Simulation summary

Q: What does TPSS give for HfMnCoRh (F-43m) (+1% uniaxial deformation along [001])?
A: The DOS near EF (about ±0.2 eV) is 0.396 states/eV per atom, the mean Fermi velocity ⟨vF⟩ is 3.797 10⁵ m/s, the near-EF spin polarization is 56.73 % and the maximum atom-resolved spin moment is 3.607 Bohr magnetons.

Q: What does DFT-LDA give for Co3Zn4 (R-3m) (at the lattice parameters of Ir3Zn4) (remark: doubtful: a control may not isolate what it is meant to, or may not be quite as described)?
A: The DOS near EF (about ±0.2 eV) is 1.474 states/eV per atom, the near-EF spin polarization is -62.74 % and the maximum atom-resolved spin moment is 1.150 Bohr magnetons.